Calculations on a Be-for-Ge substitution in L12 Ni3Ge (1/8 substitution) with optPBE-vdW (remark: doubtful: it includes the strain energy of another functional's geometry) yield a substitution energy of 0.52 eV.

With GGA-PBEsol, we obtain for V6Ge2P (space group No. 157) a density of states within about 0.4 eV of the Fermi level of 0.873 states/eV per atom.

Calculations on Ni3CuAl4 (space group Pmmm) with HSE06 yield a density of states within about 0.4 eV of the Fermi level of 0.247 states/eV per atom.

Calculations on a Hf-for-Ta substitution in TiTaMo2 intermetallic (space group No. 123) (1/8 substitution) with r²SCAN yield a lattice constant a of 4.520 Å, a lattice constant c of 3.189 Å, a mean distance from the doped site to its 8 nearest neighbours of 2.806 Å and a change in volume per atom of 0.584 %.

Calculations on the platinum antimonide Pt8Sb (space group No. 12) with GGA-PBEsol yield a density of states within about 0.4 eV of the Fermi level of 0.954 states/eV per atom.

With PET-OMAD-S (machine-learned potential), we obtain for Ag4B4TeSSe6 (space group P1) an energy of formation of -0.06 eV/atom.

Calculations on the (001) surface of V3Cr2 intermetallic (space group No. 139) (21.8 Å slab) with GGA-PBEsol yield a surface energy of 2.92 J/m2.

With GGA-PBEsol, we obtain for W2Ir3Co3 intermetallic (space group No. 187) a density of states within about 0.4 eV of the Fermi level of 0.746 states/eV per atom, a spin polarisation near the Fermi level of 3.47 % and a largest spin moment on one atom of 0.521 μB.

Calculations on a neutral S-site vacancy (site 3 of 6) in Zn7S6Se (space group No. 160) (42 atoms/cell) with DD-RSH-CAM yield a theoretical widest gap near the Fermi level of 2.939 eV and a theoretical gap between filled and empty levels of 2.939 eV.

Calculations on MgPbTeSe (space group No. 2) with r2SCANh yield a theoretical band gap of 1.35 eV.

With PET-MAD-S 1.6 (machine-learned potential), we obtain for the lead niobium fluoride PbNbF6 (space group No. 225) a volume of 21.9 Å³/atom.

With r²SCAN, we obtain for a neutral Y-site vacancy (site 2 of 3) in yttrium scandium arsenide Y5Sc3As8 (space group No. 166) (32 atoms/cell) a mean outward shift of the defect site's first shell of neighbours of -0.030 Å and a largest shift of a host atom of 0.065 Å.

Calculations on the (10-11) surface of Ba2SeH2 (space group No. 164) (17.3 Å slab) with r²SCAN yield a surface energy of 0.70 J/m2.

With LDA, we obtain for a (100)-cut slab of iridium oxide IrO2 (≈9 Å thick, O → Se substitution at the outermost O sites) a theoretical band gap of 0.00 eV.

With r²SCAN, we obtain for the indium gallium phosphide In5GaP6 (space group No. 156) a lattice constant a of 4.113 Å and a lattice constant c of 20.33 Å.

With SOGGA11, we obtain for a neutral B vacancy in MgRh2PtB (space group P4/mmm) (30-atom cell, from the pure elements) (remark: doubtful: it includes the strain energy of another functional's geometry) a defect formation energy of 0.73 eV.